First-principles data

At the HSE03 level, C substituting for P in BaV2P2 (I4/mmm) (1 in 10) shows a D(E) averaged from about 0.4 eV below to about 0.4 eV above EF of 0.509 states/eV per atom. At the PBEsol level, Au2CoMg3 (P4/mmm) (remark: doubtful: the average over energy may be far from the value at the Fermi level itself, and can even change the other way) shows a D(E) averaged from about 0.4 eV below to about 0.4 eV above EF of 0.674 states/eV per atom. According to HSE06, AlAu2Ti (Fm-3m) has a D(E) averaged from about 0.4 eV below to about 0.4 eV above EF of 0.346 states/eV per atom. According to r2SCAN+rVV10, LaO3Sr2 (C2/m) has a D(E) averaged from about 0.4 eV below to about 0.4 eV above EF of 0.261 states/eV per atom. At the OFR2 level, carbon on the sulfur site (4-fold site) in S4V3 (P63/m) (1 of 16 replaced) shows a D(E) averaged from about 0.4 eV below to about 0.4 eV above EF of 0.557 states/eV per atom. According to LDA, Ba3O9Sc2Zr (P-3m1) has a D(E) averaged from about 0.4 eV below to about 0.4 eV above EF of 0.791 states/eV per atom. According to r2SCAN, mercury on the indium site in L12 InPt3 (Pm-3m) (1 of 8 replaced) has a D(E) averaged from about 0.4 eV below to about 0.4 eV above EF of 0.705 states/eV per atom. According to HSE06, F substituting for O in BaCuO2 (P4/mmm) (1 in 16) has a D(E) averaged from about 0.4 eV below to about 0.4 eV above EF of 0.133 states/eV per atom. At the PBEsol level, Zr2TiCo3Cu6 (Fmmm) shows a D(E) averaged from about 0.4 eV below to about 0.4 eV above EF of 0.389 states/eV per atom, a polycrystalline shear modulus in the Voigt-Reuss-Hill approximation of 57.45 GPa, a Hill Young's modulus EH of 155.2 GPa, a maximum zone-centre vibrational frequency of the computational cell of 262.0 1/cm, a ZrCoCu2–TiCoCu2 mixing energy (I4/mmm endmembers as reference) of 8.831 meV per atom and a polycrystalline Poisson's ratio ν (Hill average) of 0.351. At the r2SCAN+SOC level, a neutral Al vacancy in TiMo5Al2 (R-3m) (32-atom cell) shows a D(E) averaged from about 0.4 eV below to about 0.4 eV above EF of 0.727 states/eV per atom. According to r2SCAN, KRbLiHgF6 (F-43m) has a D(E) averaged from about 0.4 eV below to about 0.4 eV above EF of 0.455 states/eV per atom. According to r2SCAN, manganese on the copper site (site 1 of 2) in Cu3NiO6 (Cmmm) (1 of 9 replaced) has a D(E) averaged from about 0.4 eV below to about 0.4 eV above EF of 0.290 states/eV per atom, a spin polarization around the Fermi energy of -22.18 % and a M_tot per cell of 14.97 μ_B. According to r2SCAN+SOC, neutral tungsten on the tantalum site (next to 9 Ta and 5 W) in Ta4W3 (I4/mmm) (35-atom simulation cell) has a D(E) averaged from about 0.4 eV below to about 0.4 eV above EF of 0.794 states/eV per atom. According to vdW-DF2, Cu3IrMg2 (R-3m) has a D(E) averaged from about 0.4 eV below to about 0.4 eV above EF of 0.409 states/eV per atom. According to PBEsol, N substituting for C in Nb2GaC MAX phase (P63/mmc) (1 in 8) has a D(E) averaged from about 0.4 eV below to about 0.4 eV above EF of 0.405 states/eV per atom. According to HSEsol, silver on the nickel site (next to 6 Au, 2 In and 3 Ni) in AuIn2Ni2 (P3m1) (1 of 12 replaced) has a D(E) averaged from about 0.4 eV below to about 0.4 eV above EF of 0.366 states/eV per atom.